r2SCAN+D3(BJ) predicts that K₃F₂Br (Immm, orthorhombic) has a static dielectric constant ε0 of 5.0. r²SCAN gives Mg₃Ga₂O₆ (R3m, rhombohedral) (-0.8% biaxial strain in the (0001) plane) a static dielectric constant ε0 of 10.4.